Computed values

B2 ruthenium monoaluminide in Pm-3m, No. 221 (uniaxial strain ε = -3.6% along [001]) was studied in rev-vdW-DF2, where its N(E) within ~0.2 eV of E_F equals 0.767 states/eV per atom, its avg. Fermi velocity v_F equals 5.686 10⁵ m/s, its directionally averaged bare plasma frequency equals 7.886 eV, its unscreened plasma energy in the basal plane equals 7.814 eV, its ω_p ∥ c equals 8.028 eV and its ρ × λ (directional average) equals 5.581 10⁻¹⁶ Ω m².
Within v2-sregTM, Cs2TeBr4I2 in C2/m is found to have a direction-averaged hole mass m_h (harmonic mean) of 1.171 m_0.
Within hybrid DFT (HSE06), Cs2GeCl5Br in I4mm is found to have a theoretical band-gap energy of 3.07 eV.
Within r2SCAN+rVV10, TlPbFCl₂ in P2₁/m, No. 11 is found to have a theoretical minimum direct band gap of 3.632 eV.